Computed values

compound  symmetry  case  functional  remark  result
wurtzite GaN  P63mc  Ge on Ga's site next to interstitial F, charge +1, spin 1/2, about C1 symmetry, nucleus: Ga with 4 N at 1.94 to 1.96 Å, 1.95 Å from the atom with the most spin  HSE06 hybrid DFT  this charge is never the stable one  ⁶⁹Ga quadrupole coupling constant 17.4 MHz; nuclear quadrupole coupling asymmetry η 0.69; net spin within the atom's Voronoi cell -0.007 electrons; s-projected spin magnetization within the atom's PAW sphere -0.004 electrons; p-orbital spin population in the atom's PAW sphere -0.010 electrons; integrated d spin density inside the atomic PAW sphere 0.004 electrons
monoclinic Ga2O3  -  vacancy–calcium complex (V_{O}–Ca_{Ga}), charge +3, spin 1, on the Ga site with 4 O at a mean 1.84 Å and the O site with 3 Ga at a mean 1.91 Å, about C1 symmetry, nucleus: Ga with 6 O at 1.92 to 2.07 Å, 2.07 Å from the atom with the most spin, mean of 2 alike  HSE06 hybrid DFT  the sign means little, as η is near 1  ⁶⁹Ga quadrupole coupling constant -14.2 MHz; nuclear quadrupole coupling asymmetry η 0.97